Calculated properties

## Ti6C (R-3m)
r²SCAN results
density: 4.54 g/cc
decomposition energy (negative if stable): 38 meV/atom
cohesive energy: 5.39 eV atom⁻¹
D(EF): 0.73 per eV per atom

## ThTc₂Al₃ (P6/mmm)
PBE results
density: 7.80 g/cc
decomposition energy (negative if stable): 38 meV/atom
cohesive energy: 5.45 eV atom⁻¹
D(EF): 0.74 per eV per atom

## LaIr₂Ge₂ (P4/nmm)
r²SCAN results
density: 11.87 g/cc
decomposition energy (negative if stable): -62 meV/atom
cohesive energy: 6.06 eV atom⁻¹
D(EF): 0.52 per eV per atom

## TiPtZn2 (Fm-3m)
r²SCAN+rVV10 results
density: 10.98 g/cc
decomposition energy (negative if stable): 80 meV/atom
cohesive energy: 4.12 eV atom⁻¹
D(EF): 0.56 per eV per atom

## ScIr₃B₂ (P6/mmm)
r²SCAN results
density: 13.85 g/cc
decomposition energy (negative if stable): 58 meV/atom
cohesive energy: 6.98 eV atom⁻¹
D(EF): 0.15 per eV per atom

## Os2TiSi (Fm-3m)
r²SCAN results
density: 14.02 g/cc
decomposition energy (negative if stable): -73 meV/atom
cohesive energy: 7.10 eV atom⁻¹
D(EF): 0.01 per eV per atom

## CsLiHfSe₃ (Cmcm)
r²SCAN results
density: 5.62 g/cc
decomposition energy (negative if stable): 6 meV/atom
cohesive energy: 4.27 eV atom⁻¹

## Lu₂SnI₂ (P3̄m1)
optB86b-vdW results
density: 7.23 g/cc
decomposition energy (negative if stable): 30 meV/atom
D(EF): 0.17 per eV per atom

## MgPt3 (Pm-3m)
r²SCAN results
density: 16.58 g/cc
decomposition energy (negative if stable): -54 meV/atom
D(EF): 1.00 per eV per atom

## SrPtI₆ (C2/c)
r²SCAN+rVV10 results
density: 5.84 g/cc
cohesive energy: 2.92 eV atom⁻¹

## PdCdBi (F4̄3m)
r²SCAN results
density: 10.16 g/cc
decomposition energy (negative if stable): 26 meV/atom
cohesive energy: 2.77 eV atom⁻¹
D(EF): 0.34 per eV per atom

## TlSbTe₂ (R3̄m)
r²SCAN+rVV10 results
density: 7.22 g/cc
decomposition energy (negative if stable): -27 meV/atom
cohesive energy: 2.76 eV atom⁻¹
measured: density = 7.34 g/cm³ (X-ray density)

## Bi₂ZnPdO₆ (R3)
r²SCAN results
density: 9.00 g/cc
cohesive energy: 3.82 eV atom⁻¹

## CsZrBrCl₆ (C2/m)
r²SCAN+rVV10 results
density: 3.04 g/cc
cohesive energy: 3.55 eV atom⁻¹

## CsHfOF₃ (Pmmm)
r²SCAN+rVV10 results
density: 5.77 g/cc
decomposition energy (negative if stable): 118 meV/atom
cohesive energy: 5.83 eV atom⁻¹

## K₉Ca₃Rh₄Si₄ (P4/nmm)
r²SCAN results
density: 1.78 g/cc
decomposition energy (negative if stable): 35 meV/atom
cohesive energy: 3.21 eV atom⁻¹
D(EF): 0.57 per eV per atom

## ordered Hf₀.₅Zr₁.₅Sb (P4̄m2)
PBEsol results
density: 8.83 g/cc
D(EF): 0.62 per eV per atom

## InSnCl₃ (Cmc2₁)
r²SCAN+rVV10 results
density: 3.89 g/cc
decomposition energy (negative if stable): 63 meV/atom
cohesive energy: 3.12 eV atom⁻¹

## Tl₄BS₃Br (Cm)
PBEsol results
density: 6.88 g/cc

## KAgO₂ (Cmcm)
r²SCAN+rVV10 results
density: 4.16 g/cc
decomposition energy (negative if stable): 27 meV/atom
cohesive energy: 3.24 eV atom⁻¹

## YCuSi (P6₃/mmc)
r²SCAN results
density: 5.37 g/cc
decomposition energy (negative if stable): -69 meV/atom
cohesive energy: 4.96 eV atom⁻¹
D(EF): 0.41 per eV per atom

## Ac₂OsTe (R3̄m)
r²SCAN results
density: 9.55 g/cc
cohesive energy: 5.04 eV atom⁻¹
D(EF): 0.297 per eV per atom

## Rb₂BrF₃ (C2/m)
r²SCAN+rVV10 results
density: 3.75 g/cc
decomposition energy (negative if stable): 20 meV/atom
cohesive energy: 3.19 eV atom⁻¹

## AgBiTe₂ (R3̄m)
r²SCAN+rVV10 results
density: 8.18 g/cc
decomposition energy (negative if stable): 13 meV/atom
cohesive energy: 2.87 eV atom⁻¹
D(EF): 0.04 per eV per atom
measured: AgBiTe2 (phase not stated): density = 8.14 g/cm³ (X-ray density)